yttrium orthoaluminate (space group R32, rhombohedral), +2.4% axial strain along [1-100] at fixed cross-section
functional: r2SCAN
electron band mass: 0.52 m_0

Hf3ZrO8 (space group P-4m2), -0.75% biaxial strain in the (100) plane
functional: PBEsol
electron band mass: 0.90 m_0